Simulation summary

the gas-phase dissociation W(CF3)Cl5⁺ → WCl5⁺ + CF3 | ωB97M-V//ωB97X-D3(BJ) (remark: not checked against measurements) | D(0 K): 0.29 eV
gas-phase dissociation SbCl2(NMe2)⁺ → SbCl(NMe2)⁺ + Cl | ωB97M-V//ωB97X-D3(BJ) (remark: not checked against measurements) | D(0 K): 2.23 eV
the gas-phase dissociation SnCpMe3⁺ → SnCpMe2 + CH3⁺ | ωB97M-V//ωB97X-D3(BJ) (remark: not checked against measurements) | D(0 K): 5.22 eV
gas-phase dissociation AlF3(C2H4)⁻ (rearranged) → AlF3⁻ + C2H4 | ωB97M-V//ωB97X-D3(BJ) (remark: not checked against measurements) | D(0 K): 1.23 eV
breakup of free RuF(CO)3⁺ into the CO⁺ fragment ion and its neutral partner RuF(CO)2 | ωB97M-V//ωB97X-D3(BJ) (remark: not checked against measurements) | D(0 K): 7.19 eV
reaction InHCl⁺(g) → InH⁺(g) + Cl(g) | ωB97M-V//ωB97X-D3(BJ) (remark: not checked against measurements) | D(0 K): 3.38 eV
gas-phase dissociation SnMe2(NH2)2⁻ → SnMe(NH2)2⁻ + CH3 | ωB97M-V//ωB97X-D3(BJ) (remark: not checked against measurements; the ion is at best metastable) | D(0 K): 0.65 eV
gas-phase dissociation NHSiMe3⁻ → (CH3)2SiNH + CH3⁻, parent molecule: trimethylsilylaminyl radical | ωB97M-V//ωB97X-D3(BJ) (remark: not checked against measurements) | D(0 K): 3.54 eV
gas-phase dissociation BMe2(NH3)⁻ (in loosely held pieces) → BMe2⁻ + NH3 | ωB97M-V//ωB97X-D3(BJ) (remark: not checked against measurements; the ion is at best metastable; a dipole-bound anion wouldn't show in this basis) | D(0 K): 0.32 eV
the gas-phase dissociation SiH2(nPr)⁻ → SiH(nPr) + H⁻ | ωB97M-V//ωB97X-D3(BJ) (remark: not checked against measurements) | D(0 K): 3.26 eV
gas-phase dissociation HfCl4(py)⁻ → HfCl3(py)⁻ (rearranged) + Cl, py: pyridine | ωB97M-V//ωB97X-D3(BJ) (remark: not checked against measurements) | D(0 K): 4.07 eV
gas-phase dissociation WOF4(OMe2)⁺ (in loosely held pieces) → WOF4 + Me2O⁺ | ωB97M-V//ωB97X-D3(BJ) (remark: not checked against measurements) | D(0 K): 0.25 eV
the gas-phase dissociation GaF(OH)⁻ → GaF + OH⁻ | ωB97M-V//ωB97X-D3(BJ) (remark: not checked against measurements) | D(0 K): 2.63 eV
reaction RhH(CO)⁺(g) → Rh(CO)⁺(g) + H(g) | ωB97M-V//ωB97X-D3(BJ) (remark: not checked against measurements; unsure, as CCSD(T) disagrees) | D(0 K): 2.34 eV
gas-phase I-loss channel RuI2(CO)4⁻ → RuI(CO)4⁻ + I (parent anion made up of loosely bound fragments) | ωB97M-V//ωB97X-D3(BJ) (remark: not checked against measurements) | D(0 K): 1.19 eV
gas-phase dissociation GaMe2(CH2Ph)⁺ → GaMe2 + CH2Ph⁺ | ωB97M-V//ωB97X-D3(BJ) (remark: not checked against measurements) | D(0 K): 2.50 eV